Calculated properties

compound & system & theory & remark & lowest segregation energy, referenced to an interstitial site in bulk Cu (negative values favour segregation) [eV] \\
\hline
B at the Σ13 (320)[001] symmetric tilt grain boundary in fcc Cu & one solute atom per 0.69 nm² & RPBE & the same calculation in r2SCAN missed its lab check & -1.25 \\